Task: estimate the r2SCAN result for LaY2PdAl3Si2 (Amm2).
Answer: net magnetic moment μ 0.0 μ_B/atom

Task: estimate the r2SCAN result for BeCN2 (Pnma).
Answer: calculated density 2.15 g/cc, E_compound − E_competing phases 8 meV/atom and cohesive energy per atom 5.83 eV per atom

Q: What does r2SCAN give for Mo2Ti2ZrN5 (R-3m)?
A: The calculated density is 7.35 g/cc, the E_compound − E_competing phases is 195 meV/atom, the cohesive energy per atom is 6.23 eV per atom and the DOS at the Fermi level is 0.34 per eV per atom.

Q: What does r2SCAN give for CoVN2 (Pna21)?
A: The highest magnetic moment on any atom is 1.98 Bohr magnetons, the magnetization is 0.54 T, the magnitude of the spin polarization at the Fermi level is 100 % and the E(lowest non-FM order) − E(FM) is 12.7 meV per magnetic atom.

Task: estimate the r2SCAN+U+rVV10 result for W2TiO7 (P-1).
Answer: calculated density 7.84 g/cc and E_compound − E_competing phases 41 meV/atom

Task: estimate the r2SCAN result for the (001) surface of BaMgGe (P4/nmm).
Answer: work function Φ 1.6 eV

Task: estimate the r2SCAN result for a (112)-oriented surface of AlCo4MoTi2 (P4/mmm).
Answer: work function Φ 4.4 eV

Q: What does HSE06 give for Si3N4 (Imma)?
A: The theoretical band gap is 3.4 eV.
Experiment gives Si3N4 (γ, spinel, Fd-3m) a band gap of 5.05 eV (direct).

Task: estimate the r2SCAN result for SnHfTe3 (R-3).
Answer: calculated density 6.65 g/cc and cohesive energy per atom 3.88 eV per atom

Task: estimate the r2SCAN result for YMn2AlC (Cmcm).
Answer: net magnetic moment μ 0.0 μ_B/atom

Task: estimate the r2SCAN result for BPS4 (I-4).
Answer: bulk elastic modulus 42 GPa

Q: What does r2SCAN give for CoPb (P4/nmm) (remark: the magnetic order is undecided)?
A: The highest magnetic moment on any atom is 1.97 Bohr magnetons, the magnetization is 0.52 T, the magnitude of the spin polarization at the Fermi level is 46 % and the E(lowest non-FM order) − E(FM) is 2 meV per magnetic atom.

Q: What does r2SCAN give for Bi2Au3Cs3 (Ibam)?
A: The net magnetic moment μ is 0.0 μ_B/atom.

Q: What does r2SCAN give for Be26Si3P16 (C222)?
A: The net magnetic moment μ is 0.0 μ_B/atom.

Task: estimate the r2SCAN+rVV10 result for Cu3Ti3Sb4 (Cmcm).
Answer: net magnetic moment μ 0.0 μ_B/atom

Task: estimate the r2SCAN+rVV10 result for Bi3SbTe6 (Pm).
Answer: formation energy per atom -0.2 eV per atom